Compound & Space group & Case & Functional & Calculated direct band gap [eV] \\
\hline
LaInTe$_2$ & No. 160 & uniaxial strain ε = +2% along [11$\bar{2}$0] & HSE06 & 1.969 \\
MgZn3Se3Te & P3m1 & - & GW (G0W0 from r²SCAN) & 1.868 \\
LaPdBi & No. 216 & - & PBEsol & 0.472 \\
zirconium orthogermanate (ZrGeO$_4$) & No. 65 & uniaxial strain ε = -2.25% along [100] & HSE06 & 3.188 \\